First-principles data

Calculations on the tetragonal ZrO2(001)/orthorhombic CsPbBr3(010) interface with r²SCAN+rVV10 yield a work of separation of 0.484 J m⁻², a minimum atom–atom distance between film and substrate of 2.40 Å and a potential step due to the interface dipole of 0.167 eV.
Calculations on a monoclinic BiVO4(010)/CaWO4(001) junction with r²SCAN+rVV10 with HSE06 band edges yield a valence band offset Ev(BiVO4) − Ev(CaWO4) of 0.965 eV and a conduction band offset Ec(BiVO4) − Ec(CaWO4) of -1.48 eV.
With r²SCAN+rVV10 with HSE06 band edges, we obtain for a CaO(100)/SnO(001) junction a valence band offset Ev(CaO) − Ev(SnO) of -1.24 eV and a conduction band offset Ec(CaO) − Ec(SnO) of 3.83 eV.
Calculations on a NaCl(110)/BiO2(100) junction with r²SCAN+rVV10 with HSE06 band edges yield a valence band offset Ev(NaCl) − Ev(BiO2) of 0.620 eV and a conduction band offset Ec(NaCl) − Ec(BiO2) of 5.00 eV.
Calculations on monolayer PtSe2 on Bi(0001) with r²SCAN+rVV10 yield a rigid work of separation of 0.319 J m⁻², an interlayer spacing at the contact of 3.11 Å, a contact work function of 3.98 eV and a vacuum level shift on adding the 2D layer of 0.536 eV.
Calculations on the LiF(100)/KMgF3(100) interface with r²SCAN+rVV10 yield a work of separation of 1.12 J m⁻², a minimum atom–atom distance between film and substrate of 2.02 Å and a potential step due to the interface dipole of -0.0701 eV.
Calculations on the Pd5B2(100)/4H SiC(11-20) interface with r²SCAN+rVV10 yield a minimum atom–atom distance between film and substrate of 2.10 Å and a potential step due to the interface dipole of -0.877 eV.
With r²SCAN+rVV10, we obtain for the RuAs2(010)/ScAl3N4(010) [wurtzite (11-20)] interface a work of separation of 1.31 J m⁻², a minimum atom–atom distance between film and substrate of 1.87 Å and a potential step due to the interface dipole of 1.36 eV.
With DFT (r2SCAN), we obtain for the TaNb6W3 (10-2) surface in P21/m a surface energy σ of 2.61 J m⁻².
Calculations on ScZrTiOs3 in I4/mmm with r²SCAN+rVV10 yield a W_adh with MgO(001) (DFT, r²SCAN+rVV10) of 2.78 J m⁻².
With r²SCAN+rVV10, we obtain for the cubic HfO2(111)/B6As(0001) interface a work of separation of 2.11 J m⁻², a minimum atom–atom distance between film and substrate of 1.39 Å and a potential step due to the interface dipole of -1.20 eV.
With r²SCAN+rVV10 with HSE06 band edges, we obtain for Nb2Se(100)/Cu2CdSnTe4(101) (remark: this method failed a lab check: a barrier's change between two metals on one substrate) an n-SBH of 0.173 eV and a p-SBH of 0.339 eV.
With r²SCAN+rVV10, we obtain for the In(101)/ZnGa2O4(111) interface (remark: this method failed a lab check: work of separation) a work of separation of 2.08 J m⁻².
With r²SCAN+rVV10, we obtain for the CdCl2(0001)/hexagonal Si3N4(0001) interface a work of separation of 0.277 J m⁻², a minimum atom–atom distance between film and substrate of 3.01 Å and a potential step due to the interface dipole of -0.622 eV.
Calculations on a KBrO3(11-20)/SbI3(0001) junction with r²SCAN+rVV10 with HSE06 band edges yield a valence band offset Ev(KBrO3) − Ev(SbI3) of -0.832 eV and a conduction band offset Ec(KBrO3) − Ec(SbI3) of 1.76 eV.
With DFT (r2SCAN), we obtain for Lu3Zr4O12 in R3 a crystal density of 7.56 g/cm^3, an E_hull (compound itself excluded from the hull) of 46 meV atom⁻¹, a cohesive energy Ec of 7.39 eV atom⁻¹ and a DOS at the Fermi level of 0.10 per eV per atom.